Simulation summary

[DFT (r2SCAN)] tetragonal La2O2Te (lanthanum oxytelluride) (space group I4/mmm, #139): K0 = 72 GPa
[r2SCAN+rVV10] film of tetragonal AlInP2(100) [zincblende (110)] on cubic Na2Se(110): work of interfacial separation = 0.645 J m-2, shortest interatomic distance across the interface = 2.46 Å, interface dipole potential step ΔV = 1.79 eV
[r2SCAN+rVV10] film of hexagonal V2GaC(0001) on TiO2(101) (I4_1/amd) (remark: this method failed a lab check: work of separation): work of interfacial separation = 2.51 J m-2
[r2SCAN+rVV10] film of hexagonal BN(0001) on tetragonal CuInS2(110), lattice match 2: work of interfacial separation = 0.269 J m-2, shortest interatomic distance across the interface = 3.27 Å, interface dipole potential step ΔV = -0.240 eV